Calculated properties

[r²SCAN] V_O near the interface of SiO2 on Si0.75Ge0.25(110), Si0.75Ge0.25 lattice-matched in plane to Si, a-SiO2 side, 5.1 Å from interface 1, site with 2 Si nearest neighbors (remark: one site in one model; one charge is only metastable; the carrier is trapped on other atoms nearby; its rebonding leaves an atom further out short of a bond; the defect moves or rebonds away from this site; the same calculation in HSE06 missed its lab check): thermodynamic charge transition level ε(+1/0) referenced to the Si0.75Ge0.25 valence band maximum = -1.34 eV